Computed values

tetragonal Sn3Pd4ScCa2 (space group P-4m2)
functional: DFT (r2SCAN)
field gradient Vzz (Ca): 0.85 ×10²¹ V/m²
field gradient's asymmetry (Ca): 0.87
quadrupole coupling size (Ca): 0.836 MHz
highest NQR line (Ca): 0.165 MHz
field gradient Vzz (Sc): 2.92 ×10²¹ V/m²
field gradient's asymmetry (Sc): 0.00

orthorhombic NO2PF6 (space group Cmmm)
functional: r2SCAN+rVV10 shifted to the HSE06 gap
onset of direct absorption at 1 per μm: 5.80 eV
computed onset above band gap: 0.23 eV
onset of direct absorption at 10 per μm: 6.81 eV
direct absorption at 589 nm: 0.00 per μm
efficiency of an ideal solar cell 0.5 μm thick by direct absorption: 0.0 %

Rb2LiPbF6 (space group R-3m)
functional: DFT (r2SCAN)
mean Bader charge (Rb): 0.92 e
mean Bader charge (Li): 0.91 e
mean Bader charge (Pb): 2.02 e
mean Bader charge (F): -0.79 e

tetragonal Pt2Pd4Ca (space group I4/mmm)
functional: DFT (r2SCAN)
nearest neighbours (Pt–Pt): 2.65 Å
nearest neighbours (Pd–Pd): 2.73 Å
nearest neighbours (Ca–Pd): 2.80 Å

cubic Ga12InY4 (space group Im-3m)
functional: DFT (r2SCAN)
plasma frequency: 4.49 eV
rms Fermi velocity: 5.67 ×10⁵ m/s
resistivity times mean free path: 16.2 ×10⁻¹⁶ Ω m²

monoclinic PbCaBa2Se4 (space group P2/m)
functional: r2SCAN+rVV10 shifted to the HSE06 gap
onset of direct absorption at 1 per μm: 3.03 eV
computed onset above band gap: 0.38 eV
onset of direct absorption at 10 per μm: 3.44 eV
direct absorption at 589 nm: 0.00 per μm
efficiency of an ideal solar cell 0.5 μm thick by direct absorption: 3.9 %

hexagonal Tl3Eu (space group P6_3/mmc)
functional: DFT (r2SCAN)
bulk modulus: 37 GPa

monoclinic CmSbO4 (space group P2_1/c)
functional: DFT (r2SCAN)
energy above hull: 0.0 meV/atom
cohesive energy: 5.43 eV/atom
density: 9.07 g/cm³
net moment: 0.00 μB per formula unit
formation energy with spin-orbit coupling: -2.460 eV/atom

monoclinic YLaK2S4 (space group P2/m)
functional: r2SCAN+rVV10
electrons per atom (filled shells, K 3p): 6.0
band centre from the valence band top (filled shells, K 3p): -12.55 eV
electrons per atom (filled shells, La 5d): 1.8
electrons per atom (filled shells, La 4f): 0.2
band centre from the valence band top (filled shells, La 4f): -0.71 eV
electrons per atom (filled shells, Y 4d): 1.7

rhombohedral RhNi2Ba2 (space group R-3m)
functional: r2SCAN+rVV10
interband ε2 (0.5 eV): 36
interband ε2 (0.75 eV): 23
interband ε2 (1 eV): 32
interband ε2 (1.25 eV): 20
interband ε2 (1.5 eV): 17
interband ε2 (2 eV): 11

tetragonal SnPt3La (space group P4mm)
functional: DFT (r2SCAN)
plasma frequency: 4.09 eV
rms Fermi velocity: 6.06 ×10⁵ m/s
resistivity times mean free path: 19.1 ×10⁻¹⁶ Ω m²
lowest plasma frequency: 3.98 eV
highest plasma frequency: 4.31 eV
resistivity times mean free path along best axis: 17.8 ×10⁻¹⁶ Ω m²

monoclinic C12H22Au2Cl6F4P2 (space group C2/m)
functional: r2SCAN+rVV10
electrons per atom (filled shells, Au 5d): 9.6
band centre from the valence band top (filled shells, Au 5d): -1.92 eV
electrons per atom (filled shells, C 2p): 3.0
band centre from the valence band top (filled shells, C 2p): -4.39 eV
electrons per atom (filled shells, P 3p): 2.8
band centre from the valence band top (filled shells, P 3p): -3.82 eV

cubic ReCaBa2O6 (space group Fm-3m)
functional: DFT (r2SCAN)
site moments (Re): 0.45 μB

orthorhombic Sn6Ag6Sr (space group Immm)
functional: DFT (r2SCAN)
field gradient Vzz (Sr): -0.52 ×10²¹ V/m²
field gradient's asymmetry (Sr): 0.43
quadrupole coupling size (Sr): 3.84 MHz
highest NQR line (Sr): 0.631 MHz

monoclinic In2Zn3Pd4 (space group C2/m)
functional: DFT (r2SCAN)
plasma frequency: 6.93 eV
rms Fermi velocity: 10.4 ×10⁵ m/s
resistivity times mean free path: 11.1 ×10⁻¹⁶ Ω m²
lowest plasma frequency: 5.67 eV
highest plasma frequency: 8.35 eV
resistivity times mean free path along best axis: 7.80 ×10⁻¹⁶ Ω m²

triclinic MnLi2RbCl6 (space group P1)
functional: r2SCAN+U+rVV10
site moments (Mn): 3.79 μB

DyCr6Ge6 (space group Amm2)
functional: DFT (r2SCAN)
electrons per atom (filled shells, Dy 5d): 2.3
band centre from the Fermi level (filled shells, Dy 5d): -3.25 eV
electrons per atom (filled shells, Cr 3d): 5.1
band centre from the Fermi level (filled shells, Cr 3d): -2.39 eV
electrons per atom (filled shells, Ge 4s): 1.4
band centre from the Fermi level (filled shells, Ge 4s): -9.08 eV

monoclinic Ga2CoMg (space group P2_1/c)
functional: DFT (r2SCAN)
nearest neighbours (Co–Ga): 2.37 Å
nearest neighbours (Mg–Co): 2.68 Å

orthorhombic Au2Ag4Pd (space group Cmmm)
functional: DFT (r2SCAN)
mean Bader basin volume (Pd): 17.0 Å³
mean Bader basin volume (Ag): 16.3 Å³
mean Bader basin volume (Au): 22.0 Å³

rhombohedral Sn3Y8Te4Se (space group R-3m)
functional: r2SCAN+rVV10
mean interband ε2 from 800 to 2500 nm: 6.9

K2PtCl4 (space group P4/mmm)
functional: r2SCAN+rVV10
cohesive energy with spin-orbit coupling: 3.40 eV/atom

orthorhombic FeCu3La2Sr2O10 (space group Pbam)
functional: r2SCAN+U
elastic constant (C44): 78.3 GPa
elastic constant (C55): 83.3 GPa
elastic constant (C66): 73.4 GPa

orthorhombic Ga3AuSr4 (space group Pmm2)
functional: DFT (r2SCAN)
states at the Fermi level: 0.79 per eV per atom

AgAl2O(BO3)2 (space group C2)
functional: r2SCAN shifted to the HSE06 gap
computed onset above band gap: 0.13 eV
onset of direct absorption at 10 per μm: 2.02 eV
direct absorption at 589 nm: 25 per μm
efficiency of an ideal solar cell 0.5 μm thick by direct absorption: 23.7 %